BeCoTbSi (Cmcm, no. 63) was studied in PBE, where its volume equals 15.3 Å³ per atom.
Within PBE, lanthanum nickel manganite (La2NiMnO6) (I4/m, no. 87) is found to have a volume of 11.7 Å³ per atom.
Within r2SCAN, ScGa(BO3)2 (R-3) is found to have a volume of 9.3 Å³ per atom.
TlSrF5 (P4/mmm) was studied in r2SCAN, where its volume equals 12.9 Å³ per atom.
Within PBE, Al6Zn2Pd9La2 (R-3m, no. 166) is found to have a volume of 17.2 Å³ per atom.
Within r2SCAN, CrIrSi (Pnma) is found to have a volume of 14.1 Å³ per atom.
Li2TiS2 (P-3m1) was studied in r2SCAN, where its volume equals 15.7 Å³ per atom.
Li2CuSb (F-43m) was studied in r2SCAN+rVV10, where its volume equals 15.4 Å³ per atom.